{"compound": "hexagonal Hg3Tb", "space_group": "P6_3/mmc", "method": "DFT-r2SCAN", "N(EF) including spin-orbit coupling [per eV per atom]": 0.50}